Simulation summary

optB88-vdW predicts that Na2Hg2TeSe (C2/m) (remark: doubtful: it includes the strain energy of another functional's geometry) has an excess enthalpy over a mechanical mixture of C2/m NaHgSe and C2/m NaHgTe of 3.483 meV atom⁻¹.